- bare m-ZrO₂(1̄11) surface, surface Zr atom (bonded to 6 O, and to Cl of the adsorbate; 1.4 Å below the adsorbate-free surface's top heavy atom) beside intact adsorbed Cl2, surface coverage 0.75 nm⁻²: PBEsol ΔSCF on r²SCAN+rVV10 geometries (remark: its lab check passed, but had no case like this; its calibration, in a metal, may not carry over; at best metastable, as a reacted form is lower; less sure for a transition metal in a compound) core-level Zr 3d5/2 binding energy (from the vacuum level of the adsorbate-free surface, calibrated to one measured line) 186.42 eV